Task: estimate the HSE06 on r2SCAN geometries result for an In atom (bonded to 5 O; 3.62 Å from the defect) at interstitial H (charge -1; as H on metal; nearest metals In at 1.7 Å, In at 2.0 Å, Ga at 2.6 Å, Ga at 2.7 Å and Ga at 3.5 Å) in amorphous In-Ga-Zn-O (In:Ga:Zn = 3:2:1) (remark: such values missed their lab check, which had only other elements; a learned potential made the glass; usually not the lowest form at this charge).
Answer: quadrupole coupling C_Q of ¹¹⁵In -261 MHz

Task: estimate the PBEsol ΔSCF on r2SCAN+rVV10 geometries result for a C atom (in C5H9N2, which has no bond to the surface; bonded to 3 H and N; one of 2 alike) of reacted 1,3-dimethylimidazol-2-ylidene (turned into C5H9N2 (with H from the slab, with no bond to the surface)) on a-SiO<sub>2</sub> (4.1 OH/nm²) (adsorbed at an areal density of 0.69/nm²) (remark: its lab check passed, but had no case like this; one small patch, and a learned potential made the glass; the surface is metastable, as it has a lower form; other products may be lower).
Answer: core-level C 1s binding energy (from the vacuum level of the adsorbate-free surface, calibrated to one measured line) 292.11 eV

Task: estimate the a collision-limit estimate on ωB97M(2)//PBE0-D3(BJ) result for the gas-phase reaction WO2(OEt)2 → WO2(OEt) + OEt (remark: not checked against measurements).
Answer: log10 of an upper bound on the high-pressure rate constant in s⁻¹ (200 °C) -29.5, log10 of an upper bound on the high-pressure rate constant in s⁻¹ (300 °C) -20.8 and log10 of an upper bound on the high-pressure rate constant in s⁻¹ (400 °C) -14.7

Q: What does B2GP-PLYP-D3(BJ)//ωB97X-D3(BJ) give for the gas-phase dissociative electron attachment e⁻ + Mg(OEt)2 → Mg(OEt)⁻ + OEt (remark: not checked against measurements; a structure keeps a stray imaginary mode)?
A: The thermochemical threshold energy at 0 K is 2.90 eV.

Task: estimate the RPBE-D3//r2SCAN+rVV10 result for HfCp(NMe2)3 adsorbed on hydroxylated monoclinic HfO2(-111), with 2.3 terminal OH and 2.3 bridging OH per nm² (intact molecule, surface coverage 0.76 nm^-2) (remark: not checked against measurements).
Answer: adsorption energy (negative if bound) -1.14 eV

Q: What does ωB97M-V//ωB97X-D3(BJ) give for gaseous GaH3(AsH3) (name: (arsine)trihydridogallium)?
A: The As 4p share of the extra electron's orbital in the fragmented anion is 65 %, the H 1s share of the extra electron's orbital in the fragmented anion is 18 %, the Ga 4p share of the extra electron's orbital in the fragmented anion is 13 % and the root-mean-square radius of the extra electron's orbital in the fragmented anion is 2.3 Å.

Task: estimate the RPBE//rev-vdW-DF2 result for the W(CH<sub>3</sub>)<sub>2</sub>* + H* -> W(CH<sub>3</sub>)* + CH<sub>4</sub>* step on the Si-terminated tetragonal WSi<sub>2</sub>(112) slab (remark: this method puts whole depositions too far uphill).
Answer: reaction energy (each species adsorbed separately) -0.08 eV

Task: estimate the LAK result for tetragonal CaPt<sub>2</sub>Ge<sub>2</sub> (P4/nmm, tetragonal) (r2SCAN lattice parameters and atomic positions).
Answer: ballistic conductance per area (across the (001) plane) 0.168 ×10¹⁵ S/m², ballistic conductance per area (across the (100) plane) 0.663 ×10¹⁵ S/m², ballistic conductance per area (across the (110) plane) 0.664 ×10¹⁵ S/m², ballistic conductance per area (across the (101) plane) 0.616 ×10¹⁵ S/m² and ballistic conductance per area (across the (111) plane) 0.638 ×10¹⁵ S/m²

Q: What does r2SCAN+rVV10//rev-vdW-DF2 give for Ru(CH2CHCHCH2)(PhEt) adsorbed on Ru(0001) (PhEt: ethylbenzene) (remark: the same calculation in rev-vdW-DF2 missed its lab check on binding energies)?
A: The harmonic free energy of adsorption at 10 Pa (200 °C) is -2.57 eV, the harmonic free energy of adsorption at 10 Pa (300 °C) is -2.28 eV and the harmonic free energy of adsorption at 10 Pa (400 °C) is -1.98 eV.

Task: estimate the HSE06 ΔSCF result for an O atom (bonded to 2 Si at 1.62 to 1.69 Å with an angle of 120°; 3.3 Å from the defect's centre; 0.5 Å into the Si from the interface) at a Si dangling bond (backed by three Si, a model of the Pb1 centre) (charge +1; 1.4 Å into the Si from the interface) in a stack of SiO2 on Si(001) under 1.5% biaxial tension (remark: atoms' shifts narrowly missed their lab check; one small model of the interface; includes this model's interface dipole).
Answer: core-level O 1s binding-energy shift (relative to the mean line inside the amorphous SiO2 without the defect) -1.01 eV

Task: estimate the optB86b-vdW on r2SCAN geometries result for Mn in an interstitial position in cubic HfN (Fm-3m, cubic) (remark: not checked against measurements).
Answer: solution energy (against bulk Mn) 7.24 eV

Q: What does LDA on r2SCAN+rVV10 geometries give for free-standing ZrO<sub>2</sub>(111) (cubic P-43m parent phase, thickness of 5 cation layers) (double-sided H<sub>2</sub>O adsorption, 2 per side per 45 Å² cell) (remark: not checked against measurements)?
A: The energy of the crystal that it was cut from relative to the bulk monoclinic (P21/c) phase is 65.1 meV per cation.

Task: estimate the LAK on r2SCAN geometries result for a Ga atom (bonded to 4 O at 1.83 to 1.89 Å) (the lower in coupling of 2 such) in InGaZnO<sub>4</sub> (amorphous, quench rate = 270 K/ps) (pristine, quenched model 4) (remark: such values missed their lab check; a learned potential made the glass).
Answer: quadrupole coupling C_Q of ⁷¹Ga 11.1 MHz

Task: estimate the harmonic transition-state theory on RPBE//rev-vdW-DF2 result for the reaction Ir(MeCp)(chd)* → Ir(cyclo[CH2CHCHCHCHCH])(MeCp)* + H* on Ir(111) precovered with 7.4 O per nm² (1.61 nm² cell, chd: 1,3-cyclohexadiene) (remark: any barrier to entering the layer is left out; may be too fast, as any rise to the separated fragments isn't counted).
Answer: log10 of the reaction probability per collision from the gas (300 °C, if the layer doesn't block it) -10.5

Task: estimate the r2SCAN result for an O atom (bonded to 1 In and 2 Ga; 3.69 Å from the defect) at an O vacancy holding two H (charge 0; as two H on metals; the missing O was bonded to 4 Ga; nearest metals Ga at 1.6 Å, Ga at 2.1 Å, Ga at 2.3 Å, Ga at 2.3 Å and Ga at 3.2 Å) in amorphous indium-gallium oxide (1:2 In:Ga) (remark: such values missed their lab check; a learned potential made the glass).
Answer: quadrupole coupling C_Q of ¹⁷O 4.75 MHz and field-gradient asymmetry η 0.07

Task: estimate the B2GP-PLYP-D3(BJ)//ωB97X-D3(BJ) result for the gas-phase electron-impact dissociative ionization WO<sub>2</sub>Cl + e⁻ → O⁺ + WOCl + 2e⁻ (remark: not checked against measurements).
Answer: thermochemical threshold energy at 0 K 20.96 eV

Q: What does ωB97M-V/SMD//B3LYP-D4 with 12 explicit outer waters plus a DLPNO-CCSD(T) correction found without them give for [TaO(OH)<sub>3</sub>(H<sub>2</sub>O)<sub>2</sub>](aq) + C<sub>2</sub>H<sub>5</sub>NO<sub>2</sub> ⇌ [Ta(C<sub>2</sub>H<sub>4</sub>NO<sub>2</sub>)(OH)<sub>4</sub>](aq) + 2 H<sub>2</sub>O (ligand, in any protonation state: acetohydroxamate) (remark: not checked against measurements, and ωB97M-V/SMD's mean absolute error on binding constants is 1.8 log units)?
A: The log10 of the equilibrium constant at 25 °C is 3.0.

Task: estimate the HSE06 on r2SCAN+rVV10 geometries result for monoclinic (P21/c) Hf0.5Zr0.5O2 with Al on 18.8% of the cation sites and compensating vacancies on 4.69% of the O sites (stress-free, one quasi-random Hf13Zr13Al6O61 cell) (remark: not checked against measurements).
Answer: energy relative to the polar Pca21 phase -82.9 meV per formula unit

Task: estimate the HSE06 result for tetragonal (P42/nmc) ZrO2 with Y on 6.25% of the cation sites and compensating vacancies on 1.56% of the O sites, with the dopants filling adjacent cation planes in turn, normal to the polar phase's c axis (stress-free, Zr30Y2O63 cell) (remark: the same calculation in r2SCAN+rVV10 missed its lab check).
Answer: mean static permittivity (at fixed strain) 43.0, lowest principal static permittivity (at fixed strain) 20.7, middle principal static permittivity (at fixed strain) 52.7 and highest principal static permittivity (at fixed strain) 55.7

Task: estimate the transition-state theory on HSE06-D3(BJ)//r2SCAN+rVV10 result for WF6 adsorbed on a full inhibitor layer of aniline (bound by aniline + OH* → C6H6N* + H2O; 4.5 per nm²), less one molecule per cell, on a-Al<sub>2</sub>O<sub>3</sub> (7.2 OH/nm²) (1.11 nm² periodic slab, gas held at 10 Pa) (remark: not checked against measurements; one patch of a glass that a learned potential made; the slab has a lower form; with estimated vibrations).
Answer: log10 of the equilibrium fractional coverage by the intact molecule, ignoring reactions (400 °C) -8.9

Task: estimate the r2SCAN molecular dynamics result for the recoil ejection of SiCl from the surface of Si(100)-(2×1), with one H on each dimer atom, then modified (H replaced by Cl: 3.4 per nm²) (kick along the outward normal to the group SiCl as a whole, which has 3 Si-Si bonds to the surface and whose Si lies 1.96 Å below the highest atom, 1.18 nm² cell at 0 K) (remark: not checked against measurements).
Answer: outward kinetic energy left to the SiCl once it has escaped (estimated after a recoil of 10.13 eV) 0.58 eV and outward kinetic energy left to the SiCl once it has escaped (estimated after a recoil of 11.38 eV) 3.09 eV

Task: estimate the PBE0-D3(BJ)//ωB97X-D3(BJ) result for the gas-phase dissociative ionization e⁻ + GeH3(SH) → GeH2(SH)⁺ + H + 2 e⁻ (remark: not checked against measurements).
Answer: thermochemical threshold energy at 0 K 10.68 eV

Task: estimate the B3LYP-D4/C-PCM with 12 explicit outer waters result for [VOF<sub>2</sub>(H<sub>2</sub>O)<sub>3</sub>]⁺(aq) (geometry: octahedral, multiplicity: 1).
Answer: mean bond length from V to F 1.788 Å, mean bond length from V to oxo 1.565 Å, mean bond length from V to water 2.093 Å, number of hydrogen bonds donated to the outer waters 6 and number of hydrogen bonds accepted from the outer waters 1

Task: estimate the r2SCAN result for an O atom (bonded to 3 In and 1 Zn; to 2 In and 1 Zn without the defect; 2.76 Å from the defect) at an O vacancy (charge 0; the missing O was bonded to 2 In and 2 Zn; nearest metals In at 1.3 Å, In at 1.8 Å, Zn at 2.3 Å, Zn at 2.7 Å and Ga at 3.5 Å) in amorphous In-Ga-Zn-O (In:Ga:Zn = 2:1:1) (remark: not checked against measurements; a learned potential made the glass; includes a lasting rearrangement of the glass; with the core hole its sign may differ).
Answer: initial-state O 1s binding-energy shift (relative to its element's mean in the defect-free film) 0.28 eV and initial-state O 1s binding-energy shift (relative to the same atom without the defect) 0.47 eV

Task: estimate the r2SCAN result for an O atom (bonded to 1 In, 2 Ga and 1 Zn; 3.19 Å from the defect) at interstitial H (charge +1; as a hydroxyl; nearest metals Zn at 2.5 Å, Zn at 2.7 Å, In at 2.7 Å, Zn at 2.7 Å and Ga at 2.8 Å) in amorphous In-Ga-Zn oxide (In:Ga:Zn = 1:3:6) (remark: not checked against measurements; a learned potential made the glass; includes a lasting rearrangement of the glass; without the cell's charged background, about 0.2 eV higher per unit of positive charge; with the core hole its sign may differ).
Answer: initial-state O 1s binding-energy shift (relative to its element's mean in the defect-free film) 0.71 eV and initial-state O 1s binding-energy shift (relative to the same atom without the defect) 0.09 eV

Q: What does RPBE give for L12 NbRu<sub>3</sub> (remark: not checked against measurements)?
A: The product ρλ of resistivity and mean free path (constant mean free path) is 4.96 ×10⁻¹⁶ Ω m².

Task: estimate the ωB97X-D3(BJ) result for the product complex of the gas-phase protolysis CoCp2 + HCOOH → Co(HCOO)Cp + CpH (doublet).
Answer: Co-C distance (bond that the reaction breaks) 2.10 Å, Co-C Mayer bond order (bond that the reaction breaks) 1.08, H-O distance (bond that the reaction breaks) 4.25 Å, H-O Mayer bond order (bond that the reaction breaks) 0.00, Co-O distance (bond that the reaction forms) 1.93 Å and Co-O Mayer bond order (bond that the reaction forms) 0.77

Q: What does optB88-vdW//r2SCAN+rVV10 give for the reaction Hf(MeCp)2Me2 → Hf(MeCp)Me2* + MeCp* (Hf(MeCp)2Me2 = dimethylbis(methylcyclopentadienyl)hafnium) on clean W(110) (A = 1.13 nm² per cell) (remark: not checked against measurements; other bonds change too)?
A: The reaction energy (from the separated reactants to the adsorbed products) is -1.67 eV.

Task: estimate the RPBE on rescaled rev-vdW-DF2 geometries result for a substitutional Ag impurity at a lattice site 2.5 Å beneath the (110) surface of Cu (remark: the same calculation in rev-vdW-DF2 missed its lab check on pure metals).
Answer: substitution energy (Ag taken from solid Ag, Cu returned to solid Cu) 0.45 eV and segregation energy (from the like site 3.7 Å deep, negative if this site is favored) 0.03 eV

Task: estimate the PBEsol result for Mg in an interstitial position in diamond (C) (charge state q = 0) (remark: from a small supercell, whose images affect the defect strongly).
Answer: distance from Mg to C (the 4th to 5th nearest C) 1.82 Å, stretching force constant between Mg and C (the 4th to 5th nearest C) 21.6 eV/Å², distance from Mg to C (the 6th to 7th nearest C) 1.91 Å, stretching force constant between Mg and C (the 6th to 7th nearest C) 15.0 eV/Å², distance from Mg to C (the 8th to 9th nearest C) 1.95 Å and stretching force constant between Mg and C (the 8th to 9th nearest C) 12.7 eV/Å²

Task: estimate the r2SCAN-D4/SMD//B3LYP-D4 with 12 explicit outer waters result for the aqueous equilibrium [Hf(C2O4)(OH)2(H2O)3] + C2H2O4 ⇌ [Hf(C2O4)2(H2O)4] + H2O (ligand, in any protonation state: oxalate) (remark: not checked against measurements, and ωB97M-V/SMD's mean absolute error on binding constants is 1.8 log units).
Answer: log10 of the equilibrium constant at 25 °C 10.8

Task: estimate the PBE0-D3(BJ)//ωB97X-D3(BJ) result for the gas-phase electron-impact dissociative ionization SO<sub>2</sub> + e⁻ → O⁺ + SO + 2e⁻ (remark: not checked against measurements).
Answer: thermochemical threshold energy at 0 K 19.14 eV